half-Heusler LuPtSb [F-43m], (110) surface, 11.4 Å film; HSE06; calculated band gap 0.2 eV
Ge3C2 [Imm2], (110) surface, 4.9 Å film; PBEsol; electronic density of states near the Fermi level (within about 0.2 eV) 0.309 states/eV per atom
MoVS3Se [Pmm2]; rVV10; electronic density of states near the Fermi level (within about 0.4 eV) 0.583 states/eV per atom
D022 VAl3 [I4/mmm], (100) surface, 7.5 Å film; PBEsol; avg. NN distance rNN 2.638 Å; extent of the slab's atomic coordinates along the surface normal 5.758 Å; closest atom–atom distance 2.576 Å
Cu4SnSiSe2Te4 [Cm]; SCAN; electronic density of states near the Fermi level (within about 0.4 eV) 0.230 states/eV per atom
layered hexagonal MgMoN2, substitutional Hf impurity at the Mo site (Hf(Mo)), 5.56% Hf; HSE06; calculated width of the largest electronic gap close to EF 0.741 eV; calculated E_LUMO − E_HOMO 0.000 eV
AuGa3Ge2La3 [P-62m, #189], (10-10) face, 6.3 Å film; HISS (remark: doubtful: it includes the strain energy of another functional's geometry); surface energy per unit area 0.8 J/m^2
Ru3Si2Ta [P4/mmm, #123]; r²SCAN+SOC; electronic density of states near the Fermi level (within about 0.4 eV) 0.476 states/eV per atom